Simulation summary

HgSnSe (R3m) / r2SCAN+rVV10 / mean Bader basin volume V$_{Bader}$ of Hg: 42.4 Å3 / mean Bader basin volume V$_{Bader}$ of Sn: 30.8 Å3 / mean Bader basin volume V$_{Bader}$ of Se: 32.3 Å3
Ti$_6$CoAs$_2$ (titanium cobalt arsenide) (No. 189) / DFT (r2SCAN) / mean Bader basin volume V$_{Bader}$ of Ti: 11.9 Å3 / mean Bader basin volume V$_{Bader}$ of Co: 20.9 Å3 / mean Bader basin volume V$_{Bader}$ of As: 23.4 Å3
BiSb$_2$ (bismuth antimonide) (No. 12) / r2SCAN+rVV10 / mean Bader basin volume V$_{Bader}$ of Bi: 35.2 Å3 / mean Bader basin volume V$_{Bader}$ of Sb: 33.8 Å3
antiperovskite Y$_3$TlC / DFT (r2SCAN) / mean Bader basin volume V$_{Bader}$ of Y: 17.2 Å3 / mean Bader basin volume V$_{Bader}$ of Tl: 47.1 Å3 / mean Bader basin volume V$_{Bader}$ of C: 19.8 Å3
Na$_3$NbOF$_6$ (No. 19) / DFT (r2SCAN) / mean Bader basin volume V$_{Bader}$ of Na: 8.2 Å3 / mean Bader basin volume V$_{Bader}$ of Nb: 8.7 Å3 / mean Bader basin volume V$_{Bader}$ of O: 16.3 Å3 / mean Bader basin volume V$_{Bader}$ of F: 14.3 Å3
Ca$_6$AgGa$_5$ intermetallic (No. 65) / DFT (r2SCAN) / mean Bader basin volume V$_{Bader}$ of Ca: 14.9 Å3 / mean Bader basin volume V$_{Bader}$ of Ag: 33.6 Å3 / mean Bader basin volume V$_{Bader}$ of Ga: 34.1 Å3
Ca2Ni4IrSb3 (P-4m2) / DFT (r2SCAN) / mean Bader basin volume V$_{Bader}$ of Ca: 13.5 Å3 / mean Bader basin volume V$_{Bader}$ of Ni: 15.2 Å3 / mean Bader basin volume V$_{Bader}$ of Ir: 23.3 Å3 / mean Bader basin volume V$_{Bader}$ of Sb: 24.6 Å3
Y2Pt4GeSi3 (P-4m2) / DFT (r2SCAN) / mean Bader basin volume V$_{Bader}$ of Y: 15.0 Å3 / mean Bader basin volume V$_{Bader}$ of Pt: 23.6 Å3 / mean Bader basin volume V$_{Bader}$ of Ge: 14.3 Å3 / mean Bader basin volume V$_{Bader}$ of Si: 12.0 Å3